HSE06-D3(BJ)//r²SCAN+rVV10 predicts that the etch reaction AlF3(s) + 3 H2O(g) → Al(OH)3(g) + 3 HF(g) of bulk solid phase of AlF3 [R-3c] (remark: only r2SCAN+rVV10 has a lab check's verdict) has a total reaction energy per atom removed of 4.52 eV.